Calculated properties

* AlGaAsSb (No. 160), +2% [0001] uniaxial strain: GW (G0W0 from PBEsol) calculated energy gap 0.89 eV
* Mn₃Li₃SbO₈ (No. 12): MACE-MPA-0 (machine-learned potential) bulk modulus 87 GPa
* Al₂ScLaO₆ (No. 44): DFT-PBEsol electron band mass 1.60 m0
* Ag3BO3 (R32), -1.2% uniaxial strain along [0001]: DFT (LDA) (remark: doubtful: the average over energy may be far from the value at the Fermi level itself, and can even change the other way) density of states N(E) averaged over approximately EF ± 0.2 eV 0.226 states/eV per atom
* Heusler Pd₂LiGe (No. 225): DFT-PBEsol atomic volume 13.4 A^3/atom
* A15 V3Si (Pm-3n): BLYP E_f -0.31 eV/atom; vs observed: formation enthalpy -0.4014 eV/atom (cubic)
* SnCsI₂Br (No. 123), +0.8% (001) biaxial strain: revPBE average of the two in-plane principal stresses (tension taken as positive) 0.291 GPa
* AlNi₆Ru (No. 123), +1.6% [110] uniaxial strain: SevenNet-0 (machine-learned potential) atomic volume 11.4 A^3/atom
* Cd5Se4Te (I-4m2): mBJ electron band mass 0.16 m0
* HgCsIBr₂ (No. 123): DFT (r2SCAN) E_f -1.19 eV/atom
* AlSc₃O₆ (No. 8): DFT-PBE hole conductivity effective mass (directional harmonic mean) 2.362 m0
* SrHfO₃ (strontium hafnate) (No. 99), P = 10 GPa: RPBE+SOC (remark: doubtful: it includes the strain energy of another functional's geometry) enthalpy relative to the R3m phase -0.020 meV per atom
* In2TeS (R-3m), at 1 GPa: DFT-PBEsol atomic volume 24.7 A^3/atom
* Zr₂LaKO₆ (No. 123): DFT-PBE (remark: without LO-TO splitting) highest Γ-point phonon frequency 730 cm-1
* CoPdSi₂ (No. 123): MACE-MPA-0 (machine-learned potential) (remark: doubtful: it relaxed to a cell whose proportions differ from the given one's by over 8%; without LO-TO splitting) highest Γ-point phonon frequency 343 cm-1
* ordered Li₀.₈Na₀.₂F (No. 139): SevenNet-l3i5 (machine-learned potential) atomic volume 9.6 A^3/atom
* WGe₂ (tungsten digermanide) (No. 139): DFT-PBEsol E_f -0.03 eV/atom
* GaAl2PAs2 (P3m1): PET-OMAD-S (machine-learned potential) atomic volume 22.0 A^3/atom
* In₃PAs₂ (No. 25), -1% (001) biaxial strain: DFT-PBEsol atomic volume 27.0 A^3/atom
* B₂NP (No. 187), P = 2 GPa: r2SCAN+D3(BJ) change in cell volume -5.949 %
* CdSnS2 (R-3m): DFT-PBE (remark: without LO-TO splitting) highest Γ-point phonon frequency 235 cm-1
* InCu₃ (No. 221), constrained to the Cu₃Ge lattice: DFT (r2SCAN) density of states N(E) averaged over approximately EF ± 0.2 eV 0.254 states/eV per atom, mean Fermi speed 12.76 10⁵ m/s
* Al₄NP₂Sb (No. 115): DFT-PBE atomic volume 19.4 A^3/atom
* WGeSiO6 (P2), +3% uniaxial strain along [001]: MACE-MPA-0 (machine-learned potential) elastic strain energy 1.756 meV per atom, longitudinal stress in uniaxial tension (+) or compression (−) 1.213 GPa